Calculated properties

ZrFe2Pd9 (P4/mmm)
functional: TASK
density of states within about 0.4 eV of the Fermi level: 0.515 states/eV per atom
spin polarisation near the Fermi level: -25.64 %
largest spin moment on one atom: 3.704 μB